Computed values

Compound  Space group  Case  Method  Remark  Result
Cd3In3P3Se2S  Cm  at 1.5 GPa  DD-r2SCANH  -  calculated Eg 1.80 eV
NiCuP2  P-3m1  -  PET-OMat-S (machine-learned potential)  -  volume 13.5 A^3/atom
Sc4Au3In  R-3m  +2% biaxial strain in the (10-10) plane, other dimensions held  r2SCAN+SOC  -  DOS near EF (about ±0.2 eV) 0.683 states/eV per atom; E_strained − E_unstrained 10.96 meV atom⁻¹; half-trace of the in-plane stress tensor (compression negative) 4.143 GPa
W2AlSb3  P-4m2  -  optB88-vdW  -  E_f 0.36 eV/atom
Zr2Co2Ag  Immm  -  PET-OMat-S (machine-learned potential)  -  softest optical mode frequency at q = 0 (negative if unstable) 109.0 cm-1
Hf3Si3N8  R-3m  -  r2SCAN+rVV10  -  average electron effective mass 0.49 m_e
BaHfN2  I-42d  -  GGA-PBEsol  -  average electron effective mass 0.35 m_e
LaPtIn3  I4mm  -1% biaxial strain in the (001) plane  PET-OMAD-S (machine-learned potential)  -  E_strained − E_unstrained 1.862 meV atom⁻¹; half-trace of the in-plane stress tensor (compression negative) -1.227 GPa
PbSnSSe  R3m  +1.6% uniaxial strain along [1-100]  GGA-PBEsol  -  softest optical mode frequency at q = 0 (negative if unstable) 27.08 cm-1
Nb3MoS5Se3  P3m1  -  PBEsol+SOC  -  DOS near EF (about ±0.4 eV) 0.560 states/eV per atom
Sn2Ge2SSe3  Pm  +3% biaxial strain in the (001) plane  rVV10  without LO-TO splitting  ω_max(Γ) 239 cm-1
BaAg4La  F-43m  -  HSE  without LO-TO splitting  ω_max(Γ) 130 cm-1
TaNb3Ti2C3  P3m1  -  PET-MAD-S 1.6 (machine-learned potential)  -  B0 189 GPa
BaSrAlGe  Amm2  -  HSE  -  E_f -0.46 eV/atom
Li4BaSb2  R-3m  -  PET-MAD-S 1.6 (machine-learned potential)  -  softest optical mode frequency at q = 0 (negative if unstable) 61.44 cm-1
Ta6AgAu3  Amm2  -  r²SCAN  -  average distance d_avg from Ag to the 14 nearest atoms 3.026 Å
Ca2PtPd  Fm-3m  -  HSE  without LO-TO splitting  ω_max(Γ) 222 cm-1
Pb3ZnSn2S6  C2/m  -  r²SCAN  doubtful: it includes the strain energy of another functional's geometry  E_f -0.57 eV/atom
ordered AlP0.8As0.2  I-4m2  at 3 GPa  DD-RSH-CAM  -  calculated Eg 2.33 eV
hexagonal WSi2  -  -  HSE  -  calculated minimum direct band gap 1.097 eV
Ag2Ga2SeSTe2  C2  -  GGA-PBEsol  without LO-TO splitting  ω_max(Γ) 313 cm-1
La4Se3SAt4  Cm  -  DFT-LDA  doubtful: it includes the strain energy of another functional's geometry  E_f -1.83 eV/atom
CuPtAl2  Cmmm  -  WC  doubtful  average band velocity magnitude at EF 10.45 10⁵ m/s
Ca3LaAl8  P3m1  -  r²SCAN  -  ρph(300 K) in the ab plane 30.55 μΩ-cm; 300 K lattice-scattering resistivity along c 31.17 μΩ-cm; e-ph coupling constant 0.394; mean free path le of conduction electrons at 300 K 6.786 nm